Simulation summary

- one Li atom on free-standing monolayer 1H-TaS2 with O in place of one S of the upper face, at the transition state for passing through: rev-vdW-DF2 h above the central plane of the sheet -0.42 Å, net Bader charge of Li 0.83 e, Hirshfeld-partitioned spin magnetization on Li 0.00 μ_B, spin moment of the whole cell (N↑ − N↓) 0 μ_B, minimum Li–O distance 1.89 Å, minimum Li–S distance 2.18 Å
- Al single atom + V_S(top) in free-standing 1H-TaS$_{2}$ monolayer, at its adsorption site for approach from above: rev-vdW-DF2 (remark: the same calculation in r2SCAN+rVV10 missed its lab check) h above the central plane of the sheet 1.98 Å
- one O atom on free-standing monolayer 1H-MoS2 with O in place of one S of the upper face, at the transition state for passing through: r2SCAN+rVV10 (remark: bonds of the sheet break open; changing places with one of the sheet's atoms may be far easier) height above the sheet's mid-plane -0.95 Å, net Bader charge of oxygen -0.95 e, magnetic moment in the PAW sphere of O 0.00 μB, minimum guest-to-sheet oxygen–molybdenum distance r$_{min}$ 1.93 Å, greatest distance by which a membrane atom is displaced 0.76 Å, E$_{def}$(sheet) 2.83 eV
- single Sn atom on free-standing monolayer 1H-MoS$_{2}$ with a V_MoS3 vacancy complex (one Mo and three neighbouring S, cut from the upper face), at the highest point of the minimum-energy path through the sheet: r2SCAN+rVV10 h above the central plane of the sheet 1.29 Å, net Bader charge of Sn 0.58 e, Hirshfeld-partitioned spin magnetization on Sn 0.28 μ_B, spin moment of the whole cell (N↑ − N↓) 2 μ_B, minimum Sn–S distance 2.61 Å, minimum Sn–Mo distance 2.80 Å
- one In atom on free-standing monolayer h-BN with a 21.8° tilt boundary of pentagons and heptagons, with N-N bonds, where it lands from below: r2SCAN+rVV10 (remark: this method missed its lab check) h above the central plane of the sheet -2.88 Å
- Mn single atom + V_Se(top) in free-standing 1H-MoSe$_{2}$ monolayer, at the highest point of the minimum-energy path through the sheet: r2SCAN+rVV10 h above the central plane of the sheet -0.31 Å, net Bader charge of Mn 0.54 e, Hirshfeld-partitioned spin magnetization on Mn 2.13 μ_B, spin moment of the whole cell (N↑ − N↓) 1 μ_B, minimum Mn–Mo distance 2.32 Å, minimum Mn–Se distance 2.38 Å
- one Hf atom on a free-standing trigonal-prismatic (1H) WS$_{2}$ monolayer missing two adjacent S atoms from its upper face, at the highest point of the minimum-energy path through the sheet: r2SCAN+rVV10 h above the central plane of the sheet 0.42 Å, net Bader charge of Hf 1.35 e, Hirshfeld-partitioned spin magnetization on Hf 0.00 μ_B, spin moment of the whole cell (N↑ − N↓) 0 μ_B, minimum Hf–S distance 2.46 Å, minimum Hf–W distance 2.52 Å
- one K atom on free-standing monolayer 1H-WSe2 with O in place of one Se of the upper face, at the transition state for passing through: r2SCAN+rVV10 h above the central plane of the sheet -0.61 Å, net Bader charge of K 0.63 e, Hirshfeld-partitioned spin magnetization on K 0.03 μ_B, spin moment of the whole cell (N↑ − N↓) 1 μ_B, minimum K–O distance 2.33 Å, minimum K–W distance 2.46 Å
- single Zn atom on free-standing monolayer 1H-WS$_{2}$ with one S of the top layer substituted by O, adsorption site on approach from below: r2SCAN+rVV10 (remark: this method missed its lab check) h above the central plane of the sheet -4.46 Å
- one V atom on free-standing monolayer InSe with one Se vacancy in the upper face, at its deepest site: r2SCAN+rVV10 h above the central plane of the sheet -0.10 Å, net Bader charge of V 0.66 e, Hirshfeld-partitioned spin magnetization on V 2.62 μ_B, spin moment of the whole cell (N↑ − N↓) 3 μ_B, minimum V–Se distance 2.64 Å, minimum V–In distance 2.66 Å
- isolated Rh atom on defective free-standing ML GaS (one V_S, upper face), adsorption site on approach from below: r2SCAN+rVV10 (remark: this method missed its lab check) h above the central plane of the sheet -3.21 Å
- one W atom on free-standing monolayer 1H-NbS2 with one S vacancy in the upper face, where it lands from below: rev-vdW-DF2 (remark: the same calculation in r2SCAN+rVV10 missed its lab check) h above the central plane of the sheet -1.64 Å
- isolated Ca atom on defective free-standing ML GaSe (one V_Se, upper face), adsorption site on approach from below: r2SCAN+rVV10 (remark: this method missed its lab check) h above the central plane of the sheet -4.00 Å
- single Pt atom on S-deficient freestanding monolayer 1T-SnS$_{2}$, one S atom removed from the top surface, adsorption site on approach from below: r2SCAN+rVV10 (remark: this method missed its lab check) h above the central plane of the sheet -1.92 Å
- one Ru atom on free-standing monolayer 1H-WSe2 with two neighbouring Se vacancies in the upper face, where it lands from below: r2SCAN+rVV10 (remark: this method missed its lab check) h above the central plane of the sheet -2.79 Å
- Pd adatom on free-standing single-layer 1T-PtSe$_{2}$ with a V_Pt monovacancy, adsorption site on approach from below: r2SCAN+rVV10 (remark: this method missed its lab check) h above the central plane of the sheet -1.47 Å